First-principles data

| Formula | Symmetry | Theory | Result |
|---|---|---|---|
| CoPt2Al4 | R-3m | DFT-r2SCAN | single-crystal elastic constant C11 278 GPa; single-crystal elastic constant C12 102 GPa; single-crystal elastic constant C13 94.5 GPa; single-crystal elastic constant C33 281 GPa; single-crystal elastic constant C44 83.1 GPa; single-crystal elastic constant C14 -8.0 GPa |
| Ca4P6O19 | P-1 | DFT-r2SCAN | single-crystal elastic constant C45 2.8 GPa; single-crystal elastic constant C46 -3.6 GPa; single-crystal elastic constant C56 0.0 GPa |
| Rb2MoCl6 | R-3m | r2SCAN+U+rVV10 | single-crystal elastic constant C11 33.3 GPa; single-crystal elastic constant C12 13.7 GPa; single-crystal elastic constant C13 9.9 GPa; single-crystal elastic constant C33 36.5 GPa; single-crystal elastic constant C44 3.1 GPa; single-crystal elastic constant C14 5.5 GPa |
| ordered Hf₀.₅Ti₀.₅C | P4/mmm | DFT-r2SCAN | single-crystal elastic constant C11 500 GPa; single-crystal elastic constant C12 127 GPa; single-crystal elastic constant C13 112 GPa; single-crystal elastic constant C33 526 GPa; single-crystal elastic constant C44 183 GPa; single-crystal elastic constant C66 195 GPa |
| ScSb₃S₆ | P2₁/m | r2SCAN+rVV10 | single-crystal elastic constant C46 10.0 GPa |
| Al₇Pd₂Y₂La | R-3m | DFT-r2SCAN | single-crystal elastic constant C11 175 GPa; single-crystal elastic constant C12 49.4 GPa; single-crystal elastic constant C13 58.1 GPa; single-crystal elastic constant C33 187 GPa; single-crystal elastic constant C44 67.7 GPa; single-crystal elastic constant C14 -3.5 GPa |
| SnGaBa₂P | P2₁/m | r2SCAN+rVV10 | single-crystal elastic constant C44 25.0 GPa; single-crystal elastic constant C55 15.1 GPa; single-crystal elastic constant C66 15.6 GPa; single-crystal elastic constant C15 3.0 GPa; single-crystal elastic constant C25 -1.7 GPa; single-crystal elastic constant C35 4.5 GPa |
| MoInBaF₆ | P-3 | r2SCAN+U | single-crystal elastic constant C11 82.2 GPa; single-crystal elastic constant C12 47.3 GPa; single-crystal elastic constant C13 21.7 GPa; single-crystal elastic constant C33 19.5 GPa; single-crystal elastic constant C44 8.8 GPa; single-crystal elastic constant C14 -0.8 GPa |
| C₁₂H₂₈N₄O₂P₂ | P-1 | r2SCAN+rVV10 | single-crystal elastic constant C11 26.8 GPa; single-crystal elastic constant C12 5.8 GPa; single-crystal elastic constant C13 3.5 GPa; single-crystal elastic constant C22 13.8 GPa; single-crystal elastic constant C23 8.8 GPa; single-crystal elastic constant C33 25.1 GPa |
| Ca2MgPtAl3Ge2 | Amm2 | DFT-r2SCAN | single-crystal elastic constant C11 155 GPa; single-crystal elastic constant C12 57.0 GPa; single-crystal elastic constant C13 48.9 GPa; single-crystal elastic constant C22 134 GPa; single-crystal elastic constant C23 40.4 GPa; single-crystal elastic constant C33 140 GPa |
| MgWPd6 | P4/mmm | DFT-r2SCAN | single-crystal elastic constant C11 320 GPa; single-crystal elastic constant C12 88.0 GPa; single-crystal elastic constant C13 152 GPa; single-crystal elastic constant C33 293 GPa; single-crystal elastic constant C44 122 GPa; single-crystal elastic constant C66 59.8 GPa |
| Sc5NiIn4 | P4/mmm | DFT-r2SCAN | single-crystal elastic constant C11 119 GPa; single-crystal elastic constant C12 54.2 GPa; single-crystal elastic constant C13 62.0 GPa; single-crystal elastic constant C33 109 GPa; single-crystal elastic constant C44 58.1 GPa; single-crystal elastic constant C66 48.8 GPa |